First-principles data

Compound, Space group, Theory, Result
CaLaNi2Pt6B2, Cmmm, r2SCAN, Ca 3d contribution to N(EF) in states per eV per Ca atom 0.11; La 5d contribution to N(EF) in states per eV per La atom 0.35; La 4f contribution to N(EF) in states per eV per La atom 0.049; Ni 3d contribution to N(EF) in states per eV per Ni atom 1.02; Pt 5d contribution to N(EF) in states per eV per Pt atom 0.23; B 2p contribution to N(EF) in states per eV per B atom 0.24
Sr2Pt3CuGa4, "P-4m2, #115", r2SCAN, Sr 4d contribution to N(EF) in states per eV per Sr atom 0.42; Pt 5d contribution to N(EF) in states per eV per Pt atom 0.28; Cu 3d contribution to N(EF) in states per eV per Cu atom 0.11; Ga 4s contribution to N(EF) in states per eV per Ga atom 0.069; Ga 4p contribution to N(EF) in states per eV per Ga atom 0.50
U4RuPt, P1, r2SCAN, U 6d contribution to N(EF) in states per eV per U atom 0.34; U 5f contribution to N(EF) in states per eV per U atom 1.58; Ru 4d contribution to N(EF) in states per eV per Ru atom 0.31; Pt 5d contribution to N(EF) in states per eV per Pt atom 0.19
Hf3CoPd2Zn3, P-62m, r2SCAN, Hf 5d contribution to N(EF) in states per eV per Hf atom 0.46; Co 3d contribution to N(EF) in states per eV per Co atom 0.26; Pd 4d contribution to N(EF) in states per eV per Pd atom 0.058; Zn 3d contribution to N(EF) in states per eV per Zn atom 0.005
FeGaAl, "I4mm, #107", r2SCAN, Fe 3d contribution to N(EF) in states per eV per Fe atom 0.035; Ga 4s contribution to N(EF) in states per eV per Ga atom 0.003; Ga 4p contribution to N(EF) in states per eV per Ga atom 0.023; Al 3p contribution to N(EF) in states per eV per Al atom 0.028
In6SnBi, P4/mmm, r2SCAN, In 5s contribution to N(EF) in states per eV per In atom 0.14; In 5p contribution to N(EF) in states per eV per In atom 0.29; Sn 5s contribution to N(EF) in states per eV per Sn atom 0.077; Sn 5p contribution to N(EF) in states per eV per Sn atom 0.45; Bi 6s contribution to N(EF) in states per eV per Bi atom 0.039; Bi 6p contribution to N(EF) in states per eV per Bi atom 0.52
Zr3CoAl3Si2, "P-62m, #189", r2SCAN, Zr 4d contribution to N(EF) in states per eV per Zr atom 0.84; Co 3d contribution to N(EF) in states per eV per Co atom 0.52; Al 3p contribution to N(EF) in states per eV per Al atom 0.13; Si 3p contribution to N(EF) in states per eV per Si atom 0.064
Ir2SnGe, "P2_1/c, #14", r2SCAN, Ir 5d contribution to N(EF) in states per eV per Ir atom 0.42; Sn 5s contribution to N(EF) in states per eV per Sn atom 0.047; Sn 5p contribution to N(EF) in states per eV per Sn atom 0.23; Ge 4s contribution to N(EF) in states per eV per Ge atom 0.048; Ge 4p contribution to N(EF) in states per eV per Ge atom 0.21
Cu2RhGa, F-43m, r2SCAN, Cu 3d contribution to N(EF) in states per eV per Cu atom 0.14; Rh 4d contribution to N(EF) in states per eV per Rh atom 0.76; Ga 4s contribution to N(EF) in states per eV per Ga atom 0.051; Ga 4p contribution to N(EF) in states per eV per Ga atom 0.42
CaMg13, Fm-3c, r2SCAN, Ca 3d contribution to N(EF) in states per eV per Ca atom 0.60
LaBiSb, Cmcm, r2SCAN+rVV10, La 5d contribution to N(EF) in states per eV per La atom 0.35; La 4f contribution to N(EF) in states per eV per La atom 0.12; Bi 6s contribution to N(EF) in states per eV per Bi atom 0.013; Bi 6p contribution to N(EF) in states per eV per Bi atom 0.41; Sb 5s contribution to N(EF) in states per eV per Sb atom 0.049; Sb 5p contribution to N(EF) in states per eV per Sb atom 0.34
Ca3PdAg3, "C2/m, #12", r2SCAN, Ca 3d contribution to N(EF) in states per eV per Ca atom 0.37; Pd 4d contribution to N(EF) in states per eV per Pd atom 0.12; Ag 4d contribution to N(EF) in states per eV per Ag atom 0.025
Yb4Mg4Fe3H22, "P-43m, #215", r2SCAN, Yb 5d contribution to N(EF) in states per eV per Yb atom 0.009; Yb 4f contribution to N(EF) in states per eV per Yb atom 1.29; Fe 3d contribution to N(EF) in states per eV per Fe atom 0.027; H 1s contribution to N(EF) in states per eV per H atom 0.001
InGaSn, "Fmmm, #69", r2SCAN, In 5s contribution to N(EF) in states per eV per In atom 0.12; In 5p contribution to N(EF) in states per eV per In atom 0.27; Ga 4s contribution to N(EF) in states per eV per Ga atom 0.12; Ga 4p contribution to N(EF) in states per eV per Ga atom 0.25; Sn 5s contribution to N(EF) in states per eV per Sn atom 0.081; Sn 5p contribution to N(EF) in states per eV per Sn atom 0.39
YbAlB4, "Pbam, #55", r2SCAN, Yb 5d contribution to N(EF) in states per eV per Yb atom 0.15; Yb 4f contribution to N(EF) in states per eV per Yb atom 1.10; Al 3p contribution to N(EF) in states per eV per Al atom 0.045; B 2p contribution to N(EF) in states per eV per B atom 0.12
Mg5Au4Bi, "P4/mmm, #123", r2SCAN, Au 5d contribution to N(EF) in states per eV per Au atom 0.048; Bi 6s contribution to N(EF) in states per eV per Bi atom 0.027; Bi 6p contribution to N(EF) in states per eV per Bi atom 0.49
RhTeS2, "R-3m, #166", r2SCAN, Rh 4d contribution to N(EF) in states per eV per Rh atom 0.10; Te 5s contribution to N(EF) in states per eV per Te atom 0.014; Te 5p contribution to N(EF) in states per eV per Te atom 0.90; S 3p contribution to N(EF) in states per eV per S atom 0.052
Sc6RhTe2, "P-62m, #189", r2SCAN, Sc 3d contribution to N(EF) in states per eV per Sc atom 1.10; Rh 4d contribution to N(EF) in states per eV per Rh atom 0.40; Te 5s contribution to N(EF) in states per eV per Te atom 0.007; Te 5p contribution to N(EF) in states per eV per Te atom 0.060
ScCoRhGa, F-43m, r2SCAN, Sc 3d contribution to N(EF) in states per eV per Sc atom 0.22; Co 3d contribution to N(EF) in states per eV per Co atom 0.25; Rh 4d contribution to N(EF) in states per eV per Rh atom 0.19; Ga 4s contribution to N(EF) in states per eV per Ga atom 0.010; Ga 4p contribution to N(EF) in states per eV per Ga atom 0.21
Ca2PtCu, "Amm2, #38", r2SCAN, Ca 3d contribution to N(EF) in states per eV per Ca atom 0.24; Pt 5d contribution to N(EF) in states per eV per Pt atom 0.12; Cu 3d contribution to N(EF) in states per eV per Cu atom 0.043
Y3ScRu4, "P4/mmm, #123", r2SCAN, Y 4d contribution to N(EF) in states per eV per Y atom 0.39; Sc 3d contribution to N(EF) in states per eV per Sc atom 0.34; Ru 4d contribution to N(EF) in states per eV per Ru atom 0.70
Cu3Au4Zn2, "C2/m, #12", r2SCAN, Cu 3d contribution to N(EF) in states per eV per Cu atom 0.084; Au 5d contribution to N(EF) in states per eV per Au atom 0.061; Zn 3d contribution to N(EF) in states per eV per Zn atom 0.005
Mn2O3F, Amm2, r2SCAN+U, Mn 3d contribution to N(EF) in states per eV per Mn atom 0.17; O 2p contribution to N(EF) in states per eV per O atom 0.061; F 2p contribution to N(EF) in states per eV per F atom 0.053
Sr3Ga2Ge2, "C2/m, #12", r2SCAN, Sr 4d contribution to N(EF) in states per eV per Sr atom 0.34; Ga 4s contribution to N(EF) in states per eV per Ga atom 0.032; Ga 4p contribution to N(EF) in states per eV per Ga atom 0.34; Ge 4s contribution to N(EF) in states per eV per Ge atom 0.022; Ge 4p contribution to N(EF) in states per eV per Ge atom 0.34